DFT results

compound; symmetry; theory; result
KBa3TaO6; R-3c; r²SCAN; "hull distance 0.0 meV per atom; cohesive energy per atom 5.84 eV atom⁻¹; crystallographic density Dx 6.32 g/cm3; spin-orbit-corrected formation energy per atom -2.938 eV atom⁻¹"
V14MoRu; P4/mmm; r²SCAN; formation enthalpy -0.11 eV atom⁻¹